| Compound | Symmetry | Theory | C11 [GPa] | C12 [GPa] | C13 [GPa] | C33 [GPa] | C44 [GPa] | C66 [GPa] |
|---|---|---|---|---|---|---|---|---|
| tetragonal In₇Pt₂Y | I4/mmm | r2SCAN | 117 | 61.7 | 58.0 | 127 | 36.8 | 40.7 |